According to rev-vdW-DF2, the CH$_{3}$OH* → CH$_{2}$OH* + H* step on Mo(110) with a PhCH3 precoverage of 1.1 nm⁻² (in-plane cell area 1.75 nm²) (remark: this method missed its lab check on clean surfaces' barriers; the clean surface's cell may differ in width) has an energy of the transition state less that on the clean surface, both relative to the gas of 0.08 eV.